Computed values

At the r2SCAN+rVV10 level, LaCo3Pd2 (space group Cmmm) (-3% [010] uniaxial strain) shows a net magnetization of 0.85 μB per atom.
At the HSE06+D3(BJ) level, Mg2V2I3Br5 (space group Cm) (remark: not the ground state) shows a net magnetization of 0.50 μB per atom.
At the r²SCAN level, Sr3VO4 (space group P2/c) shows a net magnetization of 0.00 μB per atom.
According to HSE, FeSnSi (space group I4/mmm) has a net magnetization of 0.72 μB per atom.
According to AM05, TlMnF6 (space group R-3) (cell parameters taken from TlCoF6) has a net magnetization of 0.27 μB per atom.
According to N12, CuNiO2 (space group C2/m) (+0.5% biaxial strain in the (001) plane) has a net magnetization of 0.25 μB per atom.
At the r²SCAN level, Eu4MgSe2Te3 (space group R3m) shows a net magnetization of 2.80 μB per atom.
At the PBEsol+SOC level, Ir5Co3 (space group P4/mmm) shows a net magnetization of 0.45 μB per atom.
At the HSE level, rhombohedral LaFeO3 (-2% [0001] uniaxial strain) shows a net magnetization of 1.00 μB per atom. Measurements on unstrained LaFeO3 (orthorhombic perovskite, Pnma) find a saturation moment per atom of 0.0088 μB (single crystal, in a saturating field, weak ferromagnetic moment of canted antiferromagnet, bulk).
According to HSE, MnFe2Al3 (space group P4/mmm) (remark: doubtful: the cells may be in different spin or electronic states, so their differences needn't come from the stated change) has a net magnetization of 0.66 μB per atom.
According to HSE, InTi2AlSb4 (space group R3m) has a net magnetization of 0.26 μB per atom.
According to r²SCAN, SrMnSn (space group P4/nmm) (remark: not the ground state) has a net magnetization of 1.59 μB per atom.
According to r2SCAN+rVV10, Ge2NiCl6 (space group P-3) has a net magnetization of 0.22 μB per atom.
According to WC, TaNiCo (space group P63/mmc) (on the lattice of TaIrCo) has a net magnetization of 0.00 μB per atom.
At the AM05 level, VAlO3 (space group R-3) shows a net magnetization of 0.40 μB per atom.
According to DFT-LDA, TiCuCoAl (space group F-43m) (on the lattice of TiIrCoAl) has a net magnetization of 0.00 μB per atom.
According to GGA-PBEsol, Eu4CdSTe4 (space group R3m) has a net magnetization of 2.79 μB per atom.
According to HSE, Fe2Co4AlGaC2 (space group I4/mmm) has a net magnetization of 1.19 μB per atom.
At the WC level, MnIr3 (space group P4/mmm) (+2.25% biaxial strain in the (110) plane, other dimensions held) (remark: not the ground state) shows a net magnetization of 0.00 μB per atom.
According to GGA-PBEsol, MnSb2 (space group I4/mcm) has a net magnetization of 0.87 μB per atom.
According to HISS, Ca3VO4 (space group P2/c) has a net magnetization of 0.00 μB per atom.
According to r²SCAN, Ba2RuAlO6 (space group Fm-3m) (remark: not the ground state) has a net magnetization of 0.30 μB per atom.
At the DFT-LDA level, CoS (space group P4/nmm) shows a net magnetization of 0.00 μB per atom.
According to rVV10+SOC, Ba2FeLi (space group R3m) (remark: not the ground state) has a net magnetization of 0.60 μB per atom.